Simulation summary

Crystal  Space group  System  Method  Remark  Result
(Zn, Hf) co-doped layered hexagonal AlN with 16.7% Zn and 16.7% Hf on the cation sites, layers held flat  -  pinned to the wurtzite polymorph's (0001) surface mesh, biaxial in-plane strain of -2%, cation disorder from a single Al32Zn8Hf8N48 SQS  HSE06 on r2SCAN+rVV10 geometries  not checked against measurements  highest filled level relative to the wurtzite film's (aligned at the anions) 0.43 eV; lowest empty level relative to the wurtzite film's (aligned at the anions) -0.12 eV
HfO2  Pca21  Ti on Hf's site next to Zr on Hf's site, charge -2, spin 1, about C1 symmetry, nucleus: Ti with 7 O at 2.15 to 2.40 Å, part of the defect and with the most spin  PBEsol on HSE06 geometries  the electron may be partly the host's own  net spin on the atom (in its Voronoi cell) 1.441 electrons
HfZrO4  Pc  N on O's site next to Y on Zr's site, polar orthorhombic phase, Hf and Zr in alternate (001) planes, charge +3, spin 1/2, on the O site with 1 Hf and 2 Zr at a mean 2.11 Å, about C1 symmetry, nucleus: O with 2 Hf at 2.13 to 2.23 Å and 2 Zr at 2.15 to 2.36 Å, 2.54 Å from the atom with the most spin  r2SCAN on HSE06 geometries  in a test radical the isotropic part was over 25% off the all-electron value  isotropic ¹⁷O hyperfine coupling a -6.23 MHz; axial ¹⁷O hyperfine coupling b (A∥ = a + 2b) -3.47 MHz
bilayer of H-WSeTe (Se-W-Te from the bottom) on H-WSeTe (Te-W-Se from the bottom) in AbA BcB stacking  -  stacking sequence read from the bottom up, capital letters denote anions  DFT-LDA  not checked against measurements  valence band maximum relative to the vacuum above -4.296 eV; conduction band minimum relative to the vacuum above -3.614 eV
gas-phase formation of InH3 and BH2Cl from InH2Cl and BH3 via ligand exchange  -  -  ωB97M-V//ωB97X-D3(BJ)  not checked against measurements  reaction enthalpy at 298 K 24.2 kJ/mol; Gibbs energy of reaction at 100 °C and 1 bar 24.5 kJ/mol; Gibbs energy of reaction at 200 °C and 1 bar 24.7 kJ/mol; Gibbs energy of reaction at 300 °C and 1 bar 24.9 kJ/mol; Gibbs energy of reaction at 400 °C and 1 bar 25.1 kJ/mol
InSb (F-43m) with Si on 6.25% of the Sb sites (9.0×10²⁰ cm⁻³)  -  periodic array of neutral dopants, at the undoped r2SCAN+rVV10 lattice, no spin-orbit coupling  LAK on r2SCAN geometries  not checked against measurements  dopant scattering potential for holes (rms matrix element times cell volume, between states 0.68 Å⁻¹ apart and 0.27 eV from the band edge) 30 eV Å³
cubic GaAs  F-43m, no. 216  substitutional Zn on the Ga site at the As-core undissociated 60° dislocation, Burgers vector 1/2⟨110⟩, line along ⟨110⟩, glide plane (111), core structure: glide set, with a 5/7 ring and a single period, one defect per 16.0 Å of line  HSE06 on r2SCAN geometries  the same calculation in r2SCAN missed its lab check in Si; includes the potential of a charged line, which depends on the cell  binding energy to the dislocation (positive if they attract, charge -1) 0.30 eV
near-interface Ga vacancy, HfO2 on (110) GaAs  -  5.0 Å into GaAs from interface 2, lower (110) face of GaAs against HfO2, site bonded to 4 As  TASK  one site in one model; the defect moves or rebonds away from this site; the same calculation in HSE06 missed its lab check  transition level above valence band of GaAs (+1/-2) 0.31 eV
MeOH adsorbed on α-quartz SiO2(10-10) with 7.6 vicinal silanols per nm²  -  molecular adsorbate, areal density 0.76 nm⁻²  r2SCAN+rVV10  -  deformation energy of the surface 0.25 eV; deformation energy of the adsorbate 0.02 eV; interaction energy of the deformed adsorbate and surface -1.02 eV; nonlocal dispersion term of the adsorption energy -0.15 eV; zero-point energy change on adsorption 0.07 eV; highest harmonic wavenumber of the adsorbate 3489 cm-1
a single Co adatom on monolayer 1T-ZrS2  -  -  transition-state theory on HSE06//r2SCAN+rVV10 with r2SCAN+rVV10's prefactor  the same calculation in r2SCAN+rVV10 missed its lab check on barriers; the program warned about an electronic state; may depend on the cell and k-mesh; assumes that the spin changes freely along the path  rate per path of hopping in the easiest direction (25 °C) 7500 s⁻¹; rate per path of hopping in the easiest direction (100 °C) 450000 s⁻¹; rate per path of hopping in the easiest direction (250 °C) 4.8e+07 s⁻¹; rate per path of hopping in the easiest direction (400 °C) 6.4e+08 s⁻¹
non-crystalline Al2O3 carrying 7.2 fluorine atoms per nm² of surface  -  Si atom (bonded to H and 3 Cl) of intact adsorbed SiHCl3, adsorbate coverage of 0.90 per nm²  HSE06 ΔSCF on r2SCAN+rVV10 geometries  not checked against measurements; one small patch, and a learned potential made the glass; the surface is metastable, as it has a lower form; at best metastable, as a reacted form is lower  core-level Si 2p3/2 binding-energy shift (relative to Si bonded to H and 3 Cl in gaseous SiHCl3) 0.12 eV
reaction Zr(C2H5)CpCl2* → Zr(C2H4)CpCl2* + H* on Al-terminated D023-ZrAl3(110)  -  -  harmonic transition-state theory on RPBE//rev-vdW-DF2  the barrier may be too low, as DFT didn't follow the whole path; the barrier may be far too high, as the path may not begin at the reactant's lowest pose  log10 of the backward rate constant in s⁻¹ (300 °C, per site at unit coverages) 5.6